- PbAt2, sheet, two layers, turned 180°, At over At: SCAN+rVV10 ionization potential (IP) 5.93 eV